Calculated properties

gaseous BMe3(PH3), name: trimethyl(phosphine)boron by binary-encounter-Bethe (BEB) theory on Hartree-Fock orbitals with an ωB97M-V threshold (remark: not checked against measurements) -> k_iz (Maxwellian, T_e = 2 eV) 4e-16 m³/s, k_iz (Maxwellian, T_e = 3 eV) 3.3e-15 m³/s